Computed values

bare (110)-oriented tungsten surface, surface W atom (bonded to 10 W, and to F and B of the adsorbate; 0.1 Å above the adsorbate-free surface's top heavy atom; one of 3 alike) beside intact adsorbed BF3, adsorbed at an areal density of 0.88/nm² by PBEsol ΔSCF on r2SCAN+rVV10 geometries (remark: its lab check passed, but had no case like this) => core-level W 4f7/2 binding energy (from the Fermi level, calibrated to one measured line) 31.40 eV, core-level W 4f7/2 binding-energy shift (relative to the substrate's own line) 0.01 eV
orthorhombic Hf<sub>0.5</sub>Zr<sub>0.5</sub>O<sub>2</sub> MIM structure (W(001) electrodes, O excess of 6.0 atoms/nm²), W atom (bonded to 1 N at 1.93 Å, 1 O at 2.03 Å and 6 W at 2.57 to 3.47 Å; bonded to the added N; in the electrode's outer plane that the polarization points towards) at N on O's site (in the electrode's outer plane that the polarization points towards) in a stack by PBEsol ΔSCF on r2SCAN geometries (remark: atoms' shifts narrowly missed their lab check; one small model of the interface; the stack has a lower, rebuilt form; includes a wider rearrangement of the stack; atoms move off their sites) => core-level W 4f7/2 binding energy (from the Fermi level, calibrated to one measured line) 31.38 eV, core-level W 4f binding-energy shift (relative to the mean line inside the electrode without the defect) 0.33 eV, initial-state part of the W 4f shift (relative to the mean line inside the electrode without the defect) 0.46 eV, final-state (screening) part of the W 4f shift (relative to the mean line inside the electrode without the defect) -0.13 eV